Calculated properties

Compound & Symmetry & Method & Density of states within about 0.2 eV of the Fermi level [states/eV per atom] \\
\hline
monoclinic HfZrSe$_2$Te$_2$ & P2/m & revPBE & 0.201 \\
monoclinic Au$_3$Cd$_2$ & C2/m & PBE+D3 & 0.267 \\